First-principles data

GGA-PBEsol predicts that a neutral In vacancy (14-fold site) in SrAg4In8 [C2/m] (26-atom cell) has a density of states within about 0.4 eV of the Fermi level of 0.344 states/eV per atom.
GGA-PBEsol predicts that triclinic BiIrO4 [P-1, No. 2] has a density of states within about 0.4 eV of the Fermi level of 0.561 states/eV per atom.
GGA-PBEsol gives a neutral La vacancy (7-fold site) in La2NiS [Cmcm] (32-atom cell) (remark: doubtful: it relaxed to a cell whose proportions differ from the given one's by over 8%) a density of states within about 0.4 eV of the Fermi level of 0.707 states/eV per atom.
r2SCAN+SOC predicts that a neutral H interstitial in Ir2RhGa4 [I4/mmm] (28-atom cell) has a density of states within about 0.4 eV of the Fermi level of 0.387 states/eV per atom.
rMS-RPBEl predicts that AlB2-type titanium diboride [P6/mmm, No. 191] has a density of states within about 0.4 eV of the Fermi level of 0.138 states/eV per atom.
HISS gives Y2Au3Zn4Al [C222] a density of states within about 0.4 eV of the Fermi level of 0.374 states/eV per atom.
GGA-PBEsol gives Sc5As3 [P63/mcm] a density of states within about 0.4 eV of the Fermi level of 0.751 states/eV per atom.
HSE gives Ga substituting for Al in Ru2IrCuAl4 [P4/mmm] (1 in 16) a density of states within about 0.4 eV of the Fermi level of 0.195 states/eV per atom.
HSE gives the neutral Lu self-interstitial in tetragonal Pt2LuSi2 [P4/nmm, No. 129] (cell size N_atoms = 30) a density of states within about 0.4 eV of the Fermi level of 0.267 states/eV per atom.
GGA-PBEsol gives V substituting for Mo in Mo2GaC MAX phase [P63/mmc] (1 in 16) a density of states within about 0.4 eV of the Fermi level of 0.590 states/eV per atom.
HSE gives orthorhombic Ag2Au6Ge [Cmmm, No. 65] (remark: doubtful: the cell's symmetry or starting geometry may have kept it from a lower structure) a density of states within about 0.4 eV of the Fermi level of 0.288 states/eV per atom.
PBEsol+SOC predicts that cubic Mn3V4GdO12 [Im-3, No. 204] (remark: doubtful) has a density of states within about 0.4 eV of the Fermi level of 0.649 states/eV per atom, a largest spin moment on one atom of 6.602 μB and a largest orbital moment on one atom, in size of 0.097 μB.
vdW-DF gives an Au-on-Ag substitution in orthorhombic AgPtMo5Nb [Pmm2, No. 25] (1 of 4 replaced) a density of states within about 0.4 eV of the Fermi level of 1.005 states/eV per atom.
SCAN+rVV10 predicts that a Ni-on-Co substitution in hexagonal CoTiSi [P-62m, No. 189] (1 of 9 replaced) has a density of states within about 0.4 eV of the Fermi level of 0.622 states/eV per atom.
GGA-PBEsol gives a Ta-on-Hf substitution (14-fold site) in monoclinic Hf4O [C2/c, No. 15] (1 of 24 replaced) a density of states within about 0.4 eV of the Fermi level of 0.619 states/eV per atom.
HSE gives tetragonal AgY4 [I4/m, No. 87] a density of states within about 0.4 eV of the Fermi level of 0.993 states/eV per atom.
r²SCAN predicts that a neutral Rh vacancy defect in tetragonal In5RhSc [P4/mmm, No. 123] (cell size N_atoms = 28) has a density of states within about 0.4 eV of the Fermi level of 0.371 states/eV per atom.
AM05+U gives tetragonal NpOS [P4/nmm, No. 129] (remark: doubtful) a density of states within about 0.4 eV of the Fermi level of 0.776 states/eV per atom and a spin polarisation near the Fermi level of 89.23 %.
HSE12 gives an Ag-on-Pt substitution (next to 1 Au, 10 Pt and 1 Sn) in monoclinic SnAuPt4 [P21/m, No. 11] (1 of 16 replaced) a density of states within about 0.4 eV of the Fermi level of 0.268 states/eV per atom.
HSE03 predicts that a N-on-O substitution (site 3 of 3) in tetragonal Nb4Ba3KO12 [P4/mmm, No. 123] (1 of 24 replaced) has a density of states within about 0.4 eV of the Fermi level of 0.187 states/eV per atom.
GGA-PBEsol predicts that a neutral Sr antisite on the Pt site in trigonal PtIrSr6 [P-31c, No. 163] (cell size N_atoms = 32) has a density of states within about 0.4 eV of the Fermi level of 0.667 states/eV per atom.
optB88-vdW predicts that hexagonal GaHf6Sb2 [P-62m, No. 189] has a density of states within about 0.4 eV of the Fermi level of 0.390 states/eV per atom.
HISS gives Bi substituting for Te (next to 3 Ir) in RhIr2Te6 [C2/m] (8.33% Bi) a density of states within about 0.4 eV of the Fermi level of 0.195 states/eV per atom.
HSE predicts that a Sb-on-Ge substitution (next to 3 Ge and 1 Sn) in monoclinic ordered Sn0.6Ge0.4 [Cm, No. 8] (1 of 12 replaced) has a density of states within about 0.4 eV of the Fermi level of 0.114 states/eV per atom.